Simulation summary

Within binary-encounter-Bethe (BEB) theory on G0W0 levels//ωB97X-D3(BJ), gaseous RhOCl (name: chlorooxorhodium) (remark: not checked against measurements) is found to have a total electron-impact ionization cross section at 12 eV of 0.376 Å², a total electron-impact ionization cross section at 15 eV of 1.68 Å², a total electron-impact ionization cross section at 20 eV of 4.01 Å², a total electron-impact ionization cross section at 30 eV of 7.11 Å², a total electron-impact ionization cross section at 50 eV of 9.74 Å² and a total electron-impact ionization cross section at 70 eV of 10.4 Å².
gaseous SiHBr2I (name: dibromoiodosilane) was studied in binary-encounter-Bethe (BEB) theory on G0W0 levels//ωB97X-D3(BJ) (remark: not checked against measurements), where its total electron-impact ionization cross section at 12 eV equals 1.01 Å², its total electron-impact ionization cross section at 15 eV equals 3.98 Å², its total electron-impact ionization cross section at 20 eV equals 8.50 Å², its total electron-impact ionization cross section at 30 eV equals 13.9 Å², its total electron-impact ionization cross section at 50 eV equals 17.1 Å² and its total electron-impact ionization cross section at 70 eV equals 17.0 Å².
gaseous NbF5(SMe2) (name: (dimethyl sulfide)pentafluoroniobium) was studied in binary-encounter-Bethe (BEB) theory on Hartree-Fock orbitals with an ωB97M-V threshold (remark: not checked against measurements), where its total electron-impact ionization cross section at 12 eV equals 0.214 Å², its total electron-impact ionization cross section at 15 eV equals 0.720 Å², its total electron-impact ionization cross section at 20 eV equals 2.72 Å², its total electron-impact ionization cross section at 30 eV equals 7.81 Å², its total electron-impact ionization cross section at 50 eV equals 13.0 Å² and its total electron-impact ionization cross section at 70 eV equals 15.0 Å².
Within binary-encounter-Bethe (BEB) theory on G0W0 levels//ωB97X-D3(BJ), gaseous c-C4H7F (name: fluorocyclobutane) (remark: not checked against measurements) is found to have a total electron-impact ionization cross section at 12 eV of 0.0600 Å², a total electron-impact ionization cross section at 15 eV of 0.918 Å², a total electron-impact ionization cross section at 20 eV of 3.12 Å², a total electron-impact ionization cross section at 30 eV of 6.87 Å², a total electron-impact ionization cross section at 50 eV of 10.3 Å² and a total electron-impact ionization cross section at 70 eV of 11.2 Å².
gaseous Ga(OEt)3 (name: triethoxogallium) was studied in binary-encounter-Bethe (BEB) theory on G0W0 levels//ωB97X-D3(BJ) (remark: not checked against measurements), where its total electron-impact ionization cross section at 12 eV equals 0.605 Å², its total electron-impact ionization cross section at 15 eV equals 2.70 Å², its total electron-impact ionization cross section at 20 eV equals 8.05 Å², its total electron-impact ionization cross section at 30 eV equals 16.2 Å², its total electron-impact ionization cross section at 50 eV equals 23.5 Å² and its total electron-impact ionization cross section at 70 eV equals 25.4 Å².
gaseous SiHMe2Cl (name: chlorodimethylsilane) was studied in binary-encounter-Bethe (BEB) theory on Hartree-Fock orbitals with an ωB97M-V threshold (remark: not checked against measurements), where its total electron-impact ionization cross section at 12 eV equals 0.162 Å² and its total electron-impact ionization cross section at 15 eV equals 1.21 Å².
gaseous As(O)H (name: hydridooxoarsenic) was studied in binary-encounter-Bethe (BEB) theory on G0W0 levels//ωB97X-D3(BJ) (remark: not checked against measurements), where its total electron-impact ionization cross section at 12 eV equals 0.203 Å², its total electron-impact ionization cross section at 15 eV equals 0.891 Å², its total electron-impact ionization cross section at 20 eV equals 2.16 Å², its total electron-impact ionization cross section at 30 eV equals 3.94 Å², its total electron-impact ionization cross section at 50 eV equals 5.38 Å² and its total electron-impact ionization cross section at 70 eV equals 5.69 Å².
Within binary-encounter-Bethe (BEB) theory on G0W0 levels//ωB97X-D3(BJ), gaseous Ge(SiMe3)Cl3 (name: trichloro(trimethylsilyl)germane) (remark: not checked against measurements) is found to have a total electron-impact ionization cross section at 12 eV of 0.482 Å², a total electron-impact ionization cross section at 15 eV of 3.55 Å², a total electron-impact ionization cross section at 20 eV of 10.1 Å², a total electron-impact ionization cross section at 30 eV of 18.9 Å², a total electron-impact ionization cross section at 50 eV of 25.4 Å² and a total electron-impact ionization cross section at 70 eV of 26.3 Å².
Within binary-encounter-Bethe (BEB) theory on G0W0 levels//ωB97X-D3(BJ), gaseous SnH3(CF3) (name: trihydrido(trifluoromethyl)tin) (remark: not checked against measurements) is found to have a total electron-impact ionization cross section at 12 eV of 0.0233 Å², a total electron-impact ionization cross section at 15 eV of 0.759 Å², a total electron-impact ionization cross section at 20 eV of 2.58 Å², a total electron-impact ionization cross section at 30 eV of 5.79 Å², a total electron-impact ionization cross section at 50 eV of 8.63 Å² and a total electron-impact ionization cross section at 70 eV of 9.52 Å².
gaseous Ta(tBu)F4 (name: (tert-butyl)tetrafluorotantalum) was studied in binary-encounter-Bethe (BEB) theory on G0W0 levels//ωB97X-D3(BJ) (remark: not checked against measurements), where its total electron-impact ionization cross section at 12 eV equals 0.178 Å², its total electron-impact ionization cross section at 15 eV equals 1.03 Å², its total electron-impact ionization cross section at 20 eV equals 4.76 Å², its total electron-impact ionization cross section at 30 eV equals 11.1 Å², its total electron-impact ionization cross section at 50 eV equals 17.0 Å² and its total electron-impact ionization cross section at 70 eV equals 19.0 Å².
gaseous PbH4 (name: lead tetrahydride) was studied in binary-encounter-Bethe (BEB) theory on G0W0 levels//ωB97X-D3(BJ) (remark: not checked against measurements; too low, as an outer core shell is left out), where its total electron-impact ionization cross section at 12 eV equals 0.151 Å², its total electron-impact ionization cross section at 15 eV equals 1.42 Å², its total electron-impact ionization cross section at 20 eV equals 3.14 Å², its total electron-impact ionization cross section at 30 eV equals 5.15 Å², its total electron-impact ionization cross section at 50 eV equals 6.14 Å² and its total electron-impact ionization cross section at 70 eV equals 6.01 Å².
gaseous GeS (name: germanium monosulfide) was studied in binary-encounter-Bethe (BEB) theory on G0W0 levels//ωB97X-D3(BJ) (remark: not checked against measurements), where its total electron-impact ionization cross section at 12 eV equals 0.958 Å², its total electron-impact ionization cross section at 15 eV equals 2.46 Å², its total electron-impact ionization cross section at 20 eV equals 4.54 Å², its total electron-impact ionization cross section at 30 eV equals 6.85 Å², its total electron-impact ionization cross section at 50 eV equals 7.99 Å² and its total electron-impact ionization cross section at 70 eV equals 7.80 Å².
gaseous PF4 (name: phosphorus tetrafluoride) was studied in binary-encounter-Bethe (BEB) theory on G0W0 levels//ωB97X-D3(BJ) (remark: not checked against measurements), where its total electron-impact ionization cross section at 12 eV equals 0.0432 Å², its total electron-impact ionization cross section at 15 eV equals 0.154 Å², its total electron-impact ionization cross section at 20 eV equals 0.806 Å², its total electron-impact ionization cross section at 30 eV equals 2.95 Å², its total electron-impact ionization cross section at 50 eV equals 5.40 Å² and its total electron-impact ionization cross section at 70 eV equals 6.49 Å².
Within binary-encounter-Bethe (BEB) theory on G0W0 levels//ωB97X-D3(BJ), gaseous RuF2Cl2 (name: dichlorodifluororuthenium) (remark: not checked against measurements; a ground state's spin is unsure) is found to have a total electron-impact ionization cross section at 12 eV of 0.145 Å², a total electron-impact ionization cross section at 15 eV of 1.21 Å², a total electron-impact ionization cross section at 20 eV of 4.15 Å², a total electron-impact ionization cross section at 30 eV of 8.44 Å², a total electron-impact ionization cross section at 50 eV of 12.3 Å² and a total electron-impact ionization cross section at 70 eV of 13.5 Å².
Within binary-encounter-Bethe (BEB) theory on G0W0 levels//ωB97X-D3(BJ), gaseous Li(OAc) (name: (acetato)lithium) (remark: not checked against measurements) is found to have a total electron-impact ionization cross section at 12 eV of 0.389 Å², a total electron-impact ionization cross section at 15 eV of 1.28 Å², a total electron-impact ionization cross section at 20 eV of 3.37 Å², a total electron-impact ionization cross section at 30 eV of 6.39 Å², a total electron-impact ionization cross section at 50 eV of 9.09 Å² and a total electron-impact ionization cross section at 70 eV of 9.85 Å².
Within binary-encounter-Bethe (BEB) theory on Hartree-Fock orbitals with an ωB97M-V threshold, gaseous RuH2Cl2 (name: dichlorodihydridoruthenium) (remark: not checked against measurements) is found to have a total electron-impact ionization cross section at 12 eV of 0.0873 Å² and a total electron-impact ionization cross section at 15 eV of 1.21 Å².